orthorhombic Sr2Rh2Ni (space group Immm)
functional: PBEsol
lattice constant a: 4.363 Å
lattice constant b: 5.112 Å
lattice constant c: 9.420 Å
density: 6.950 g/cm³
mean distance to the nearest neighbour: 2.767 Å

Ni2CuIn2 (space group P-3m1), -1.5% biaxial strain in the (0001) plane
functional: r2SCAN
lattice constant a: 4.087 Å
lattice constant c: 5.370 Å
density: 8.777 g/cm³
mean distance to the nearest neighbour: 2.508 Å
shortest distance from Cu to its first shell of neighbours: 2.473 Å
longest distance from Cu to its first shell of neighbours: 2.473 Å